{"formula": "InScGe2O7", "sg": "C2", "xc": "LDA", "electron effective mass [electron masses]": 0.39}